Simulation summary

Compound	Space group	Method	Result
F₈HfPd	C2/m	r2SCAN+rVV10	magnetic moment 0.0 μ_B/atom
N₄ZnZr₆	Cmcm	DFT (r2SCAN)	G-modulus 110 GPa; Young modulus 277 GPa
Al₃Ga₂Lu₃O₁₂ garnet	-	DFT (r2SCAN)	E_form -3.2 eV per atom
AgLa₂LiO₄	P4/mmm	r2SCANh	average volume per atom 15 A^3/atom
LiSbSr	P6₃/mmc	DFT (r2SCAN)	magnetic moment 0.0 μ_B/atom
Pt₃Zr	P6₃/mmc	DFT (r2SCAN)	magnetic moment 0.0 μ_B/atom
Cs2BaSrBr6	P21/c	hybrid DFT (HSE06)	computed minimum direct band gap 5.81 eV
Ca₂PPt₈	Amm2	DFT (r2SCAN)	magnetic moment 0.0 μ_B/atom